Computed values

WCo(10-10) surface (R-3m) (film thickness 5.4 Å) was studied in r²SCAN, where its surface energy equals 2.78 J/m².

Ag2In(100) surface (Pnma) (film thickness 11.9 Å) was studied in PBEsol, where its surface energy equals 0.92 J/m².

CaSnF6(001) surface (Fm-3m) (film thickness 8.4 Å) was studied in PBEsol, where its surface energy equals 0.29 J/m².

VPd(110) surface (Pnma) (film thickness 7.9 Å) was studied in SevenNet-l3i5 (machine-learned potential), where its surface energy equals 1.74 J/m².